Computed values

Crystal, Symmetry, Theory, Remark, net spin moment [μ_B/atom]
ZnIn2SiN4, P-42m, r²SCAN, -, 0.0
Cu2Zn2O3, Pc, r²SCAN, -, 0.0
Fe2AlMoO6, "R3, rhombohedral", HSE06, -, 0.7
Ni2Cu, "Immm, orthorhombic", r²SCAN, -, 0.4
Be2TeSe, "Pmn21, orthorhombic", r2SCAN+rVV10, -, 0.0
Mn3RuGaSb5, "C2/m, monoclinic", r2SCAN+rVV10, the magnetic order is undecided, 1.0
Ti2MoN4, "Pnnm, orthorhombic", r²SCAN, -, 0.0
CrVO4, "Cc, monoclinic", r2SCAN+U, -, 0.5
Pt9Si, "Cmcm, orthorhombic", r²SCAN, the magnetic order is undecided, 0.1
WSb2F, Pmmn, r2SCAN+rVV10, -, 0.0
Cs4BiCu6SbF22, "P1, triclinic", r2SCAN+U, the magnetic order is undecided, 0.1
WSeF2, "Cmcm, orthorhombic", r2SCAN+U+rVV10, -, 0.0
V8O9, "R-3c, rhombohedral", r2SCAN+U, -, 0.0
CuNiCoFeO4, "Cm, monoclinic", r2SCAN+U, -, 0.0
Ca7LaCo8N8, "P-4m2, tetragonal", r²SCAN, -, 0.0
Mo3CrC3, "Amm2, orthorhombic", r²SCAN, -, 0.0
ScTa3, P4/mmm, r²SCAN, the magnetic order is undecided, 0.0
Cu3P, "I-4, tetragonal", r2SCAN+rVV10, -, 0.0
MgSnN2, "Pna21, orthorhombic", HSEsol, -, 0.0
Cr4Pd, I4/m, optB86b-vdW, -, 0.0
Pu5AgHg2, "Cmmm, orthorhombic", r²SCAN, -, 3.9
SrGa2GeN4, "P21, monoclinic", r²SCAN, -, 0.0
MgAl2GeN4, Pc, r²SCAN, -, 0.0
Li2TaO3, P21/m, r²SCAN, -, 0.0
SrCa2BiN3, "P21/m, monoclinic", r²SCAN, -, 0.0
Ca2Ga(CN2)2N, "Pmn21, orthorhombic", r²SCAN, -, 0.0
TiW2CoB3, "Cmcm, orthorhombic", r²SCAN, -, 0.0
P2O2Te, "P1, triclinic", r2SCAN+rVV10, -, 0.0
CuBe4O5, "Ama2, orthorhombic", r2SCAN+U, -, 0.0
La5Ni2As, "P212121, orthorhombic", r²SCAN, -, 0.0
ZnAuF3, "Pbca, orthorhombic", r²SCAN, -, 0.0
Zn3Sn3P4, "R3m, rhombohedral", r2SCAN+rVV10, -, 0.0